DFT results

| crystal | space group | system | theory | remark | log10 of the vacancies per host atom needed to trap half of the He (100 °C) | log10 of the vacancies per host atom needed to trap half of the He (400 °C) | log10 of the vacancies per host atom needed to trap half of the He (800 °C) |
|---|---|---|---|---|---|---|---|
| ZrN | Fm-3m | helium trapped by the nitrogen vacancy | PBEsol on rescaled r²SCAN geometries | not checked against measurements | -13.8 | -8.2 | -5.6 |